Calculated properties

Q: What does r²SCAN on HSE06 geometries give for Ti substituting for Al in wurtzite AlN [#186] (charge -1, spin 1, about C3v symmetry, nucleus: N with 4 Al at 1.89 Å, 4.26 Å from the atom with the most spin, mean of 6 alike) (remark: in a test radical the isotropic part was over 25% off the all-electron value)?
A: The ¹⁴N isotropic hyperfine coupling constant is 0.54 MHz and the ¹⁴N anisotropic hyperfine constant b (A∥ = a + 2b) is 0.08 MHz.